First-principles data

At the DD-PBE0 on HSE06 geometries level, Fe on Ga's site next to interstitial N in wurtzite GaN (space group P63mc) (charge +1, spin 5/2, about C1 symmetry, nucleus: Ga with 4 N at 1.94 to 1.95 Å, 3.16 Å from the atom with the most spin) (remark: a state with opposed spins is lower; not HSE06's ground state) shows an e²qQ/h for ⁶⁹Ga of -5.06 MHz and an atomic spin population (Voronoi partitioning) of 0.008 electrons.
According to HSE06 hybrid DFT, the In–Li complex (In_{Ga}–Li_{Ga}) in beta-gallia (space group #12) (charge -1, spin 1/2, on the Ga site with 4 O at a mean 1.84 Å and the Ga site with 6 O at a mean 2.00 Å, about C1 symmetry, nucleus: Ga with 6 O at 1.92 to 2.07 Å, 1.98 Å from the atom with the most spin) (remark: the sign means little, as η is near 1) has an e²qQ/h for ⁶⁹Ga of -5.11 MHz and an asymmetry of the EFG tensor of 0.96.